Calculated properties

Q: What does PBEsol give for Ru₂PdSi₂ (space group P4/mbm) (remark: without LO-TO splitting)?
A: The maximum zone-center phonon frequency (no LO-TO splitting) is 459 1/cm.